Calculated properties

HSE12s run on Cu2InSn (space group Pmmn), (100) surface, 8.1 Å film (remark: doubtful) finished: D(E) averaged from about 0.2 eV below to about 0.2 eV above EF = 0.383 states/eV per atom
r2SCAN run on Hf-Ti-Mn-Rh compound HfTiMnRh (space group P4mm, tetragonal), (110) facet, 4.4 Å thick film (remark: doubtful) finished: D(E) averaged from about 0.2 eV below to about 0.2 eV above EF = 0.968 states/eV per atom, near-EF spin polarization = -41.37 %, largest on-site spin moment = 3.250 μB
LDA run on Ti-V-W compound TiVW (space group P4/nmm, tetragonal), (100) facet, 7.7 Å thick film finished: D(E) averaged from about 0.2 eV below to about 0.2 eV above EF = 0.999 states/eV per atom
r2SCAN run on Pd3S (palladium sulfide) (space group Cmcm, orthorhombic), (100) facet, 3.7 Å thick film finished: D(E) averaged from about 0.2 eV below to about 0.2 eV above EF = 0.942 states/eV per atom
r2SCAN run on Mn-Fe-Co compound Mn2Fe2Co (space group Fmmm, orthorhombic), (010) facet, 3.9 Å thick film finished: D(E) averaged from about 0.2 eV below to about 0.2 eV above EF = 0.919 states/eV per atom, near-EF spin polarization = -63.33 %, largest on-site spin moment = 3.905 μB
LDA run on Nb2Se3 (niobium selenide) (space group P3m1, trigonal), atomically thin sheet, 1 monolayer finished: D(E) averaged from about 0.2 eV below to about 0.2 eV above EF = 0.483 states/eV per atom
vdW-DF2 run on Ag-Al compound Ag6Al (space group C2/m, monoclinic), (001) facet, 12.6 Å thick film finished: D(E) averaged from about 0.2 eV below to about 0.2 eV above EF = 0.270 states/eV per atom
HSE06 run on Mg-Sc-Ru compound Mg3Sc4Ru (space group P4/mmm, tetragonal), (110) facet, 9.1 Å thick film finished: D(E) averaged from about 0.2 eV below to about 0.2 eV above EF = 0.686 states/eV per atom